{"formula": "orthorhombic Sc2Pd3Si2", "sg": "Pbam, #55", "xc": "DFT-r2SCAN", "shear modulus [GPa]": 77, "Young's modulus [GPa]": 197}
{"formula": "hexagonal LaZnGa", "sg": "P6_3/mmc, #194", "xc": "DFT-r2SCAN", "shear modulus [GPa]": 46, "Young's modulus [GPa]": 112}
{"formula": "Nb4SiC3 MAX phase", "xc": "DFT-r2SCAN", "shear modulus [GPa]": 136, "Young's modulus [GPa]": 345}
{"formula": "orthorhombic Y5Si2Bi2", "sg": "Cmce, #64", "xc": "r²SCAN+rVV10", "shear modulus [GPa]": 37, "Young's modulus [GPa]": 94}
{"formula": "orthorhombic Sc2SiSe", "sg": "Cmcm, #63", "xc": "r²SCAN+rVV10", "shear modulus [GPa]": 65, "Young's modulus [GPa]": 159}
{"formula": "InTiN2", "sg": "R-3m", "xc": "DFT-PBEsol", "shear modulus [GPa]": 103, "Young's modulus [GPa]": 265}
{"formula": "orthorhombic Ag2FeSiS4", "sg": "Pmn2_1, #31", "xc": "DFT-r2SCAN", "shear modulus [GPa]": 18, "Young's modulus [GPa]": 51}
{"formula": "rhombohedral CrTi3S6", "sg": "R-3, #148", "xc": "DFT-r2SCAN", "shear modulus [GPa]": 55, "Young's modulus [GPa]": 128}
{"formula": "Cu2ZnIn2S5", "sg": "C2221", "xc": "DFT-r2SCAN", "shear modulus [GPa]": 29, "Young's modulus [GPa]": 77}
{"formula": "orthorhombic TaVW", "sg": "Imma, #74", "xc": "r²SCAN+rVV10", "shear modulus [GPa]": 106, "Young's modulus [GPa]": 277}
{"formula": "tetragonal Nd5GeSe4", "sg": "I4/m, #87", "xc": "DFT-r2SCAN", "shear modulus [GPa]": 42, "Young's modulus [GPa]": 106}
{"formula": "Nd2Zn15Ge2", "sg": "R-3m", "xc": "DFT-r2SCAN", "shear modulus [GPa]": 49, "Young's modulus [GPa]": 123}
{"formula": "tetragonal Dy5P4S", "sg": "I4/m, #87", "xc": "DFT-r2SCAN", "shear modulus [GPa]": 68, "Young's modulus [GPa]": 165}
{"formula": "triclinic Li2Cr2(PO4)3", "sg": "P-1, #2", "xc": "r²SCAN+rVV10", "shear modulus [GPa]": 53, "Young's modulus [GPa]": 135}
{"formula": "orthorhombic dipotassium pentasulfide", "sg": "P2_12_12_1, #19", "xc": "r²SCAN+rVV10", "shear modulus [GPa]": 9, "Young's modulus [GPa]": 24}
{"formula": "rhombohedral Nb7Fe6", "sg": "R-3m, #166", "xc": "DFT-r2SCAN", "shear modulus [GPa]": 79, "Young's modulus [GPa]": 206}